Computed values

HSE gives In2PbFeCl6 (space group R-3) (uniaxially strained by -1.6% along [11-20]) a magnetic moment per atom of 0.4 μB/atom.
EAM (force field) predicts that PdPt4Ni3 (space group I4/mmm) (+1% isotropic strain within the (110) plane) has a volume of 13 Å³/atom.
r²SCAN predicts that TaCoIr (space group Pmmm) has a volume of 14 Å³/atom.
r²SCAN gives K2CdCl4 (space group C2/m) a calculated band gap Eg of 4.3 eV.